Calculated properties

Within RPBE//r2SCAN+rVV10, the reaction Cd* + F* + HNMe2(g) → Cd(NMe2)* + HF(g) at a top Cd atom (originally bonded to 7 F) on (111) CdF2 surface (1.50 nm² surface cell) (remark: not checked against measurements; a state may be metastable) is found to have a reaction energy for uptake of the ligand of 1.46 eV. Within r2SCAN+rVV10, the reaction HfI2* + F* + HI(g) → HfI3* + HF(g) at the added Hf atom (originally bonded to 6 F) on HfF4(100) with one added HfF4 unit (1.52 nm² cell) (remark: not checked against measurements) is found to have a reaction energy for uptake of the ligand of 0.47 eV.